{"formula": "FeNi6Sb", "sg": "P-6m2, #187", "xc": "DFT (r2SCAN)", "states at Fermi level with spin-orbit coupling [per eV per atom]": 0.80}